{"formula": "trigonal Hf3S2Se2Te2", "sg": "#156", "xc": "DFT-LDA", "N(E) within ~0.2 eV of EF [states/eV per atom]": 0.224}
{"formula": "tetragonal Sn2Co", "sg": "#140", "case": "ε_[110] = -3%, uniaxial", "xc": "DFT-LDA", "N(E) within ~0.2 eV of EF [states/eV per atom]": 0.522, "energy relative to the unstrained structure [meV atom⁻¹]": 9.996, "uniaxial stress (tension positive) [GPa]": -6.014}
{"formula": "tetragonal W3Ta5", "sg": "#123", "xc": "HSE06 hybrid DFT", "N(E) within ~0.2 eV of EF [states/eV per atom]": 0.751}
{"formula": "TiMoSi", "sg": "Fmmm", "xc": "DFT (PBEsol)", "N(E) within ~0.2 eV of EF [states/eV per atom]": 0.842, "Hill-averaged shear modulus GH [GPa]": 117.5, "Hill Young's modulus EH [GPa]": 295.2, "Drude ħω_p (rms average over x, y and z) [eV]": 3.507, "direction-averaged ρλ [10⁻¹⁶ Ω m²]": 12.99, "ν_VRH": 0.257}
{"formula": "orthorhombic CrTi2Hf", "sg": "#71", "xc": "DFT (PBEsol)", "N(E) within ~0.2 eV of EF [states/eV per atom]": 1.149, "Fermi-surface average of vF [10⁵ m/s]": 2.732}
{"formula": "Nb8Ag", "sg": "I4/mmm", "case": "+1% biaxial strain in the (001) plane, other dimensions held", "xc": "MVS", "N(E) within ~0.2 eV of EF [states/eV per atom]": 0.955}
{"formula": "tetragonal Li2Ta3", "sg": "#139", "case": "lattice fixed to that of Ta3Cu2", "xc": "HISS", "N(E) within ~0.2 eV of EF [states/eV per atom]": 0.445}
{"formula": "ZnHgBi2As2", "sg": "Pm", "xc": "DFT (PBEsol)", "N(E) within ~0.2 eV of EF [states/eV per atom]": 0.399}
{"formula": "rhombohedral ordered Ge0.25Si0.75", "sg": "#148", "case": "(0001) biaxial strain, ε = +1%", "xc": "vdW-DF-C09", "N(E) within ~0.2 eV of EF [states/eV per atom]": 0.108}
{"formula": "hexagonal VHf3N4", "sg": "#187", "case": "lattice fixed to that of Hf3NbN4", "xc": "HSE12s", "N(E) within ~0.2 eV of EF [states/eV per atom]": 0.404}
{"formula": "TaNb3Mo3Al", "sg": "R3", "xc": "DFT-LDA", "N(E) within ~0.2 eV of EF [states/eV per atom]": 0.643}
{"formula": "orthorhombic WVN", "sg": "#74", "xc": "HSE06 hybrid DFT", "N(E) within ~0.2 eV of EF [states/eV per atom]": 0.288}
{"formula": "ScRhH6", "sg": "R-3m", "xc": "DFT-LDA", "N(E) within ~0.2 eV of EF [states/eV per atom]": 0.053}
{"formula": "rhombohedral MoVC2", "sg": "#160", "xc": "DFT (PBEsol)", "N(E) within ~0.2 eV of EF [states/eV per atom]": 0.481, "Fermi-surface average of vF [10⁵ m/s]": 3.750, "Hill-averaged shear modulus GH [GPa]": 218.6, "Hill Young's modulus EH [GPa]": 541.4, "c11 [GPa]": 615.9, "c12 [GPa]": 163.9}
{"formula": "cubic Li2ZrY", "sg": "#225", "xc": "TM", "N(E) within ~0.2 eV of EF [states/eV per atom]": 1.326, "Fermi-surface average of vF [10⁵ m/s]": 2.321}
{"formula": "tetragonal IrV", "sg": "#141", "xc": "HISS", "N(E) within ~0.2 eV of EF [states/eV per atom]": 0.461, "Fermi-surface average of vF [10⁵ m/s]": 4.657}
{"formula": "cubic AlCuRhTi", "sg": "#216", "xc": "DFT (PBEsol)", "N(E) within ~0.2 eV of EF [states/eV per atom]": 0.807, "Fermi-surface average of vF [10⁵ m/s]": 2.831, "Hill-averaged shear modulus GH [GPa]": 55.39, "Hill Young's modulus EH [GPa]": 150.6, "c11 [GPa]": 211.7, "c12 [GPa]": 162.2}
{"formula": "WAgPtNi", "sg": "I-4m2", "case": "on the lattice of WRhPtNi", "xc": "r2SCAN+rVV10", "N(E) within ~0.2 eV of EF [states/eV per atom]": 0.755, "Fermi-surface average of vF [10⁵ m/s]": 2.881, "highest spin magnetic moment among all atomic sites [μ_B]": 0.000}
{"formula": "orthorhombic PdV", "sg": "#51", "case": "ε_[100] = +0.75%, uniaxial", "xc": "DFT-LDA", "N(E) within ~0.2 eV of EF [states/eV per atom]": 1.237, "Fermi-surface average of vF [10⁵ m/s]": 2.734}
{"formula": "hexagonal AuTi4C2S", "sg": "#187", "xc": "BLYP", "N(E) within ~0.2 eV of EF [states/eV per atom]": 0.638}
{"formula": "tetragonal Ga2AgV", "sg": "#123", "xc": "r2SCAN+D3(BJ)-ATM", "N(E) within ~0.2 eV of EF [states/eV per atom]": 0.412, "Drude ħω_p (rms average over x, y and z) [eV]": 4.027, "basal-plane Drude plasma energy ħω_p [eV]": 4.076, "intraband plasma energy for polarisation parallel to the c axis [eV]": 3.926, "direction-averaged ρλ [10⁻¹⁶ Ω m²]": 15.91, "in-plane ρλ product [10⁻¹⁶ Ω m²]": 15.23}
{"formula": "C54 TiSi2", "case": "+1.6% biaxial strain parallel to (100), zero out-of-plane strain", "xc": "mBEEF", "N(E) within ~0.2 eV of EF [states/eV per atom]": 0.363}
{"formula": "NiInAs", "sg": "P4/nmm", "xc": "DFT-LDA", "N(E) within ~0.2 eV of EF [states/eV per atom]": 0.417}
{"formula": "cubic Al2CoFe", "sg": "#225", "xc": "DFT (PBEsol)", "N(E) within ~0.2 eV of EF [states/eV per atom]": 0.922, "Fermi-surface average of vF [10⁵ m/s]": 2.899, "Hill-averaged shear modulus GH [GPa]": 127.8, "Hill Young's modulus EH [GPa]": 314.6, "c11 [GPa]": 325.9, "c12 [GPa]": 129.3}
{"formula": "tetragonal GaNi3", "sg": "#139", "xc": "HISS", "N(E) within ~0.2 eV of EF [states/eV per atom]": 0.440, "Fermi-surface average of vF [10⁵ m/s]": 5.087}
{"formula": "IrCo7", "sg": "Fm-3m", "xc": "r2SCAN+rVV10", "N(E) within ~0.2 eV of EF [states/eV per atom]": 0.739, "spin polarisation near the Fermi level [%]": -55.38, "highest spin magnetic moment among all atomic sites [μ_B]": 1.987}
{"formula": "NiIr2", "sg": "P-3m1", "xc": "optB88-vdW", "N(E) within ~0.2 eV of EF [states/eV per atom]": 1.335, "Fermi-surface average of vF [10⁵ m/s]": 3.870, "spin polarisation near the Fermi level [%]": -5.30, "highest spin magnetic moment among all atomic sites [μ_B]": 0.094}
{"formula": "tetragonal Ir2NiTa", "sg": "#119", "xc": "r2SCAN meta-GGA", "N(E) within ~0.2 eV of EF [states/eV per atom]": 1.139, "Fermi-surface average of vF [10⁵ m/s]": 2.066}
{"formula": "orthorhombic V3Ti", "sg": "#63", "xc": "HSE06 hybrid DFT", "N(E) within ~0.2 eV of EF [states/eV per atom]": 1.074}
{"formula": "delafossite PdCoO2", "sg": "R-3m", "case": "+0.75% uniaxial strain along [1-100]", "xc": "mTASK", "N(E) within ~0.2 eV of EF [states/eV per atom]": 0.112}
{"formula": "NiCu4", "sg": "I4/m", "case": "on the lattice of TiCu4", "xc": "DFT (PBEsol)", "N(E) within ~0.2 eV of EF [states/eV per atom]": 0.469}
{"formula": "cubic AlCuRh2", "sg": "#225", "xc": "HSE06 hybrid DFT", "N(E) within ~0.2 eV of EF [states/eV per atom]": 0.470, "Fermi-surface average of vF [10⁵ m/s]": 7.175}